Sr$_{4}$Sb$_{2}$O$_{9}$ [P2$_{1}$/c, #14] was studied in r²SCAN, where its E$_{form}$ equals -2.53 eV/atom.
Within r²SCAN, LaNiB [P4/nmm, #129] is found to have an E$_{form}$ of -0.38 eV/atom.
LaRhH$_{6}$ [R$\bar{3}$m, #166] (ISPIN = 1) was studied in r²SCAN, where its E$_{form}$ equals -0.46 eV/atom.
Within r²SCAN, Be$_{2}$GeON$_{2}$ [Cmc2$_{1}$, #36] is found to have an E$_{form}$ of -1.45 eV/atom.
Within r²SCAN, Al$_{6}$O$_{8}$(O$_{2}$) [C2/m, #12] is found to have an E$_{form}$ of -2.86 eV/atom.
Ge$_{2}$ON$_{2}$ [C2/m, #12] was studied in r2SCANh, where its E$_{form}$ equals -0.55 eV/atom.
Within r²SCAN, Mn$_{13}$Si$_{3}$ [P4mm, #99] is found to have an E$_{form}$ of -0.15 eV/atom.
As$_{2}$TeS$_{2}$ [Cmc2$_{1}$, #36] was studied in optB86b-vdW, where its E$_{form}$ equals -0.06 eV/atom.
Fe5Ga [Cmmm] was studied in r²SCAN, where its E$_{form}$ equals -0.07 eV/atom.
IrMoO5 [P21/c] was studied in r2SCAN+rVV10, where its E$_{form}$ equals -1.57 eV/atom.
Pb$_{3}$CdTeSe$_{3}$ [Pm$\bar{3}$m, #221] was studied in r2SCAN+rVV10, where its E$_{form}$ equals -0.52 eV/atom.
Within r²SCAN, Nb8C [P-1] is found to have an E$_{form}$ of -0.17 eV/atom.
h-YMnO$_{3}$ [P6$_{3}$cm, #185] was studied in r²SCAN, where its E$_{form}$ equals -3.04 eV/atom.
Sr$_{2}$SnC$_{3}$ [P$\bar{1}$, #2] was studied in r2SCAN+rVV10, where its E$_{form}$ equals -0.31 eV/atom.
HfMn$_{3}$N [Pm$\bar{3}$m, #221] was studied in r²SCAN, where its E$_{form}$ equals -0.32 eV/atom.
HP-Bi$_{2}$O$_{3}$ was studied in optB86b-vdW, where its E$_{form}$ equals -1.30 eV/atom. Experimentally, Bi2O3 (P21/c) has a formation enthalpy of -577 kJ/mol (298 K).